amorphous Ru72B28 with one Ru atom replaced by La, averaged over sites by RPBE on r2SCAN geometries (remark: not checked against measurements; a learned potential made the glass) -> substitutional formation energy referenced to bulk La and bulk Ru 1.10 eV
dissociation of adsorbed N2H4 into adsorbed NH2NH and H on O-precovered Ru(10-15) (8.9 O atoms per nm²), cell cross-section 1.35 nm^2 by RPBE//rev-vdW-DF2 (remark: the layer rearranges into a higher form than its reference, and a lower one may exist; the search may have missed a lower arrangement of the layer; any barrier to entering the layer is left out) -> TS energy vs. gas-phase reactant 0.32 eV
surface reaction CH3CH2CH2CH3_ads → CH3CH2CH2CH2_ads + H_ads on single-crystal Ir(100) by harmonic transition-state theory on rev-vdW-DF2 (remark: this method missed its lab check on barriers) -> log10 k_fwd (s⁻¹) at 200 °C 9.0, log10 k_fwd (s⁻¹) at 300 °C 9.6, log10 k_fwd (s⁻¹) at 400 °C 10.0, common logarithm of the rate constant of the back reaction in s⁻¹ per site, at 300 °C and unit coverages 6.2, reactive sticking coefficient at 300 °C (log10) -1.1
AgCl(100), reaction Ag* + Cl* + DME(g) → Ag vacancy + AgCl(DME)(g) (DME = 1,2-dimethoxyethane) at a top Ag atom (originally bonded to 4 Cl), 1.81 nm^2 surface supercell by HSE06-D3(BJ)//r2SCAN+rVV10 (remark: not checked against measurements; the whole slab distorted, so it may not be the real surface) -> overall reaction energy per atom removed 1.88 eV
an NbOI2-type monolayer of HfOCl2, relaxed from a polar start by r2SCAN (remark: the same calculation in r2SCAN+rVV10 missed its lab check; it has no polar well) -> polar displacement of the metals along the metal-oxygen chain axis 0.000 Å
the reaction SiCl4* → SiCl3* + Cl* on Si-terminated C54-TiSi2(111) precovered with 3.3 (Cp) per nm², 1.82 nm² cell by harmonic transition-state theory on RPBE//rev-vdW-DF2 (remark: may be too fast, as any rise to the separated fragments isn't counted) -> common logarithm of the reaction probability per surface collision from the gas phase at 300 °C, layer blocking not included -22.4
reaction 5 Ti(N(CH3)2)4(g) + 12 SiHCl3(g) → Ti5Si3(s) + 9 SiCl4(g) + 20 CH3NCH2(g) + 16 H2(g) by RPBE//rev-vdW-DF2 (remark: this method missed its lab check, putting depositions too far uphill) -> reaction energy (electronic) 22.63 eV, ΔG_rxn (200 °C, each gas at 1 bar) 1.50 eV, ΔG_rxn (300 °C, each gas at 1 bar) -2.15 eV, ΔG_rxn (400 °C, each gas at 1 bar) -5.84 eV
(-111)-oriented monoclinic HfO2 with a hydroxylated surface holding 2.3 terminal OH, 2.3 bridged OH and 2.3 H2O per square nanometre, surface O atom (bonded to H and Hf, and to Sn of the adsorbate; level with the adsorbate-free surface's top heavy atom; one of 2 alike) beside reacted Sn(NMe2)4 (turned into C8H25N4Sn (with H from the slab, on Hf and O)), surface coverage 0.76 nm⁻² by PBEsol ΔSCF on r2SCAN+rVV10 geometries (remark: its lab check passed, but had no case like this; other products may be lower) -> O 1s binding energy (referenced to the vacuum level of the adsorbate-free surface, calibrated to one measured line) 536.44 eV, O 1s binding energy shift relative to the substrate peak 1.55 eV
amorphous In-Ga-Zn oxide (In:Ga:Zn = 2:1:3), O atom (bonded to 1 In, 1 Ga and 1 Zn; to 1 In, 1 Ga and 2 Zn without the defect; 2.55 Å from the defect) at an O vacancy (charge 0; the missing O was bonded to 2 In, 1 Ga and 1 Zn; nearest metals In at 2.3 Å, In at 2.4 Å, Zn at 2.5 Å, Ga at 3.0 Å and Zn at 3.2 Å) by r2SCAN (remark: not checked against measurements; a learned potential made the glass; with the core hole its sign may differ) -> ΔE_B(O 1s, initial state) with respect to the pristine-film O average -0.22 eV, change in the atom's initial-state O 1s binding energy on introducing the defect -0.12 eV
B-site-doped BP (F-43m) with 6.7×10²⁰ C atoms per cm³ (1.56% of that sublattice), without spin-orbit coupling, periodic arrangement of neutral dopant atoms, undoped bulk r2SCAN cell dimensions by LAK on r2SCAN geometries (remark: not checked against measurements) -> free-electron-to-donor ratio n/N_D 1
amorphous GeSe2, one H2 molecule, at one cell's bottleneck, in a ring of 10 Ge and 10 Se atoms, centred 2.5 Å from the nearest atom of the undisturbed glass, closest contact H to Se 2.54 Å by r2SCAN on r2SCAN+rVV10 geometries (remark: not checked against measurements; a learned potential made the glass) -> E_a for permeation (highest transition state on the easiest route through the glass vs. the free gas) 0.27 eV, bottleneck energy of the easiest diffusion path through the glass, relative to the most stable site 0.30 eV
amorphous In-Ga oxide (In:Ga = 3:1), In atom (bonded to 6 O; 3.76 Å from the defect) at an O vacancy (charge 0; the missing O was bonded to 2 In and 1 Ga; nearest metals In at 1.6 Å, Ga at 1.6 Å, In at 2.3 Å, In at 3.2 Å and Ga at 3.5 Å) by r2SCAN (remark: such values missed their lab check, which had only other elements; a learned potential made the glass) -> ¹¹⁵In nuclear quadrupole coupling constant (C_Q) -141 MHz, quadrupole asymmetry parameter η 0.65
am-InGaZnO4, O atom (bonded to 3 In and 1 Ga; 3.62 Å from the defect) at an O vacancy with one H 2.3 Å away (charge +1; as H on metal; the missing O was bonded to 1 In, 1 Ga and 2 Zn; the metals nearest to the vacant site are Ga at 2.0 Å, Zn at 2.2 Å, Zn at 2.4 Å, In at 3.0 Å and Ga at 3.1 Å) by LAK on r2SCAN geometries (remark: such values missed their lab check; a learned potential made the glass) -> ¹⁷O C_Q -2.20 MHz
w-Al0.67Sc0.33N(0001) capacitor (Mo(110) electrodes, shorted, V = 0), 8 cation planes thick, ordered alloy with zigzag chains of the rarer cation, at -1% biaxial strain, bcc Mo strained to fit the film, abrupt single-domain model by HSE06 band edges on the r2SCAN+rVV10 line-up (remark: this method missed its lab check; the electrode is strained by up to 5.3%) -> n-type Schottky barrier with polarisation pointing away from the interface 1.36 eV, electron barrier height for polarization directed toward the interface 1.25 eV, hole barrier height for polarization directed away from the interface 2.94 eV, φ_Bp at the interface where P points from the film into the electrode 3.04 eV
amorphous In-Ga mixed oxide with a molar In-to-Ga ratio of 2:1, O atom (bonded to 2 In and 2 Ga; 2.67 Å from the defect) at an O vacancy (charge 0; the missing O was bonded to 2 In and 1 Ga; nearest metals Ga at 1.6 Å, In at 2.0 Å, In at 2.6 Å, In at 3.1 Å and In at 3.4 Å) by HSE06 on r2SCAN geometries (remark: such values missed their lab check; a learned potential made the glass; the sign means little, as η is near 1) -> ¹⁷O C_Q 2.13 MHz
amorphous In-Zn oxide (In:Zn = 2:1), O atom (bonded to 3 In and 1 Zn; to 2 In and 1 Zn without the defect; 2.68 Å from the defect) at an O vacancy holding two H (charge 0; as two H on metals; the missing O was bonded to 2 In and 2 Zn; nearest metals Zn at 2.1 Å, In at 2.3 Å, In at 2.5 Å, In at 3.0 Å and Zn at 3.3 Å) by LAK on r2SCAN geometries (remark: such values missed their lab check; a learned potential made the glass; includes a lasting rearrangement of the glass) -> ¹⁷O C_Q 3.08 MHz
wurtzite AlN (P63mc), Sc on Al's site next to Zr on Al's site, charge 0, spin 1/2, about C1 symmetry by HSE06 -> sum of Al atomic spin populations 0.14 electrons, sum of N atomic spin populations 0.24 electrons, sum of Sc atomic spin populations 0.29 electrons, sum of Zr atomic spin populations 0.32 electrons
amorphous In-Ga mixed oxide with a molar In-to-Ga ratio of 1:5, O atom (bonded to 2 In and 1 Ga; 3.04 Å from the defect) at an O vacancy (charge 0; the missing O was bonded to 3 Ga; nearest metals Ga at 1.4 Å, Ga at 1.8 Å, Ga at 2.2 Å, Ga at 3.4 Å and Ga at 3.4 Å) by HSE06 on r2SCAN geometries (remark: such values missed their lab check; a learned potential made the glass) -> ¹⁷O C_Q 4.61 MHz
N diffusion along the Σ5 (210)[001] symmetric tilt grain boundary in bcc Mo by PBEsol (remark: the same calculation in r2SCAN missed its lab check; may depend on the cell's width) -> [001] diffusion activation energy, migration plus any defect formation 0.98 eV, activation energy in the easiest direction minus the bulk value 0.19 eV, segregation-corrected activation energy difference, Q_gb + E_seg − Q_bulk (easiest direction) -2.03 eV
solid Zr(C6H10NO)2(NEt2)2 (C6H10NO has SMILES CN=C(C)C=C(C)[O-]), molecular solid, C2/c, 2 f.u. per primitive cell by rev-vdW-DF2 (remark: this method missed its lab check on differences between like compounds; this functional's sublimation energies depend on the pseudopotentials) -> enthalpy change on sublimation at 298 K 131.1 kJ/mol
hydroxylated (0001) surface of α-Al2O3 with a bridging OH density of 15.3 nm⁻², Al atom (in CH3AlClO3; bonded to O and Cl, and to 3 O of the surface) of the adsorbed product of the step O-AlMeCl* + O3 → O-AlCl(OOOMe)* (earlier: AlMe2Cl monomer binds at O-H and loses Me as CH4), surface coverage 0.73 nm⁻² by r2SCAN ΔSCF on r2SCAN+rVV10 geometries (remark: not checked against measurements; the product may have lower forms) -> ΔBE(Al 2p3/2) vs. Al bonded to 2 C and Cl in AlMe2Cl(g) -2.01 eV, initial-state component of the Al 2p3/2 core-level binding energy shift, referenced to Al bonded to 2 C and Cl in isolated gas-phase AlMe2Cl -0.99 eV, Al 2p3/2 core-level shift, final-state (screening) term, referenced to Al bound to 2 C and Cl in gaseous Al(CH3)2Cl -1.02 eV
BCl3 on OCH3-functionalized α-cristobalite SiO2(101) (4.9 OCH3 per nm²), molecular adsorption, coverage 0.61 nm⁻² by RPBE-D3//r2SCAN+rVV10 (remark: not checked against measurements; distant slab atoms move, so it may depend on the cell's size; at best metastable, as a reacted form is lower in r2SCAN+rVV10) -> energy of adsorption, negative when adsorption is favorable -0.33 eV
solution-phase process SiF3(N(CH3)(SiH3)) + H2O → SiH3(NHCH3) + SiF3(OH) (solvent: water), 1 M undissociated species in pure water, implicit solvent only by ωB97M-V/SMD//B3LYP-D4 (remark: checked against only a few measurements) -> Gibbs free energy change for the reaction at 25 °C -34.7 kJ/mol, electronic energy of reaction -18.4 kJ/mol
monoclinic (P21/c) Hf0.5Zr0.5O2 with Sn on 6.25% of the cation sites, clamped to the polar phase's (001) plane at 0% biaxial strain, in its own lowest orientation, one quasi-random Hf15Zr15Sn2O64 cell by r2SCAN+rVV10 (remark: not checked against measurements) -> energy difference from the polar Pca2_1 film, E − E_film(Pca2_1) -28.7 meV per formula unit
ceria (ceric oxide), Ag interstitial (Ag_{i}) by r2SCAN (remark: this charge state isn't settled) -> QTAIM charge of the Ag atom with the defect in the +3 charge state 0.97 e
Co(CH2CHCH2)(CO)3(a) → Co(CH2CHCH)(CO)3(a) + H(a) on Si-terminated CoSi2(111) predosed to a coverage of 6.1 I atoms/nm², cell cross-section 1.49 nm^2 by optB88-vdW//rev-vdW-DF2 (remark: the same calculation in rev-vdW-DF2 missed its lab check on clean surfaces' barriers; the barrier may be far too high, as the path may not begin at the reactant's lowest pose; the layer rearranges into a higher form than its reference, and a lower one may exist; the search may have missed a lower arrangement of the layer; it binds differently on the clean surface) -> difference in gas-referenced transition-state energy between the covered and clean surfaces (covered − clean) 1.69 eV
gaseous FeBr(CO), name: bromo(carbonyl)iron by binary-encounter-Bethe (BEB) theory on G0W0 levels//ωB97X-D3(BJ) (remark: not checked against measurements) -> electron-impact TICS at 10 eV 0.170 Å², electron-impact TICS at 12 eV 0.897 Å², electron-impact TICS at 15 eV 2.23 Å², electron-impact TICS at 20 eV 4.27 Å², electron-impact TICS at 30 eV 7.35 Å², electron-impact TICS at 50 eV 10.0 Å²
first intermediate in the aqueous cleavage of the Si-O bond of Si(C6H5)(OH)2-OSiH3 (a cluster model of a low-k film or a silane's monolayer) by HF2⁻, 3 further explicit waters, etchant at 1 mol/L, associative path; at this point: adduct by B3LYP-D4/C-PCM -> distance between the central Si and the leaving O 1.764 Å, d(Si–F) of the new bond 1.775 Å, angle subtended at the central atom by the added group and the leaving group 175 degrees
amorphous multicomponent oxide with In, Ga and Zn cations in a mole ratio of 1:4:1, Ga atom (bonded to 4 O; 3.74 Å from the defect) at an O vacancy (charge +2; the missing O was bonded to 2 Ga and 1 Zn; nearest metals Zn at 2.0 Å, Ga at 2.3 Å, Ga at 2.6 Å, In at 3.0 Å and Ga at 3.7 Å) by r2SCAN (remark: not checked against measurements; a learned potential made the glass; includes a lasting rearrangement of the glass; without the cell's charged background, about 0.2 eV higher per unit of positive charge; with the core hole its sign may differ) -> ΔE_B(Ga 1s, initial state) with respect to the pristine-film Ga average -0.18 eV, change in the atom's initial-state Ga 1s binding energy on introducing the defect -0.22 eV
BaTiO3 (perovskite, 8 f.u. cell, 1 Sr in place of Ba, 1 Hf in place of Ti), unstressed R3m structure, one quasi-random configuration, a ≤ b ≤ c in pseudocubic notation by PBEsol (remark: the same calculation in PBEsol on the r2SCAN+rVV10 structure missed its lab check) -> a-axis high-frequency permittivity ε_∞ 5.73, high-frequency dielectric constant along b 5.73, optical permittivity ε_∞ along c 5.73
Si(100)-(2×1), with one F on each dimer atom, C atom (bonded to 3 H and Al; one of 2 alike) of intact adsorbed AlMe2(OiPr), coverage 0.85 per nm² by r2SCAN+rVV10 (remark: at best metastable, as a reacted form is lower) -> d(C–H) 1.09 Å, d(C–Al) 1.94 Å, height above the topmost non-hydrogen atom of the adsorbate-free surface 2.3 Å
gas-phase dissociative electron attachment e⁻ + Co(CO)2(NO)(PMe3) → Co(CO)2(NO)⁻ + PMe3 by r2SCAN-D4//ωB97X-D3(BJ) (remark: not checked against measurements) -> minimum energy thermochemically required for the reaction at 0 K 0.16 eV